DFT results

Within r²SCAN+rVV10, MnNa2Pa2Se6 [C2/m] is found to have a net magnetization of 0.00 μB per atom.
B7CoY3 [Cmcm] was studied in r²SCAN, where its net magnetization equals 0.00 μB per atom.